Simulation summary

With r2SCAN, we obtain for a neutral Cu vacancy (site 1 of 4) in Pt2AuCu9 in P4/mmm (48-atom cell, from the pure elements) a defect formation energy of 0.8 eV.
With SCAN+rVV10, we obtain for a Ti_Nb⁰ center in SrTi₂Nb₂O₆ in P4/mmm (44-atom supercell, elemental reference states) (remark: doubtful: it includes the strain energy of another functional's geometry) a defect formation energy of -0.9 eV.
With PET-OMat-S (machine-learned potential), we obtain for a neutral Te vacancy (next to 1 Cr and 3 Cu) in BaCuCrTe3 in P21/m (24-atom cell, from the pure elements) a defect formation energy of 2.4 eV.
With r2SCAN-L, we obtain for an Al_Ga⁰ center (site 1 of 3) in Ga₃Al₂N₄P in Cm (30-atom supercell, elemental reference states) (remark: doubtful: it includes the strain energy of another functional's geometry) a defect formation energy of -1.5 eV.
With optPBE-vdW, we obtain for a Biᵢ⁰ center in PtPd₃Bi₈ in R-3 (24-atom supercell, elemental reference states) (remark: doubtful: it includes the strain energy of another functional's geometry) a defect formation energy of 2.1 eV.
Calculations on an In_Sc⁰ center in ordered Sc₀.₅In₀.₅N in P-4m2 (32-atom supercell, elemental reference states) with r2SCAN yield a defect formation energy of 3.6 eV.
With HSE06, we obtain for a Vac_W⁰ center in TaW₂MoSe₈ in P-6m2 (36-atom supercell, elemental reference states) (remark: doubtful: it includes the strain energy of another functional's geometry) a defect formation energy of 5.8 eV.
Calculations on a Vac_Al⁰ center (site 4 of 5) in ordered SrGa₀.₅Al₃.₅ in P-4m2 (40-atom supercell, elemental reference states) with optB88-vdW (remark: doubtful: it includes the strain energy of another functional's geometry) yield a defect formation energy of 1.0 eV.
With MACE-MPA-0 (machine-learned potential), we obtain for a Vac_Ni⁰ center in NbNi₂ in I4/mmm (in the nickel-rich limit, using a cell of 27 atoms) a defect formation energy of 1.8 eV.
With HSE06, we obtain for a Vac_Sn⁰ center (next to 2 Si and 2 Sn) in ordered Si₀.₅Ge₀.₁₂₅Sn₀.₃₇₅ in Cmm2 (32-atom supercell, elemental reference states) (remark: doubtful: it includes the strain energy of another functional's geometry) a defect formation energy of 2.5 eV.
Calculations on an Au_In⁰ center in HfAu₆In in C2/m (32-atom supercell, elemental reference states) with HSE06 (remark: doubtful: it includes the strain energy of another functional's geometry) yield a defect formation energy of 0.7 eV.
With MACE-MPA-0+D3(BJ) (machine-learned potential), we obtain for a Vac_B⁰ center (site 1 of 2) in Cd₅B₃O₉Cl in Cm (36-atom supercell, elemental reference states) a defect formation energy of 8.9 eV.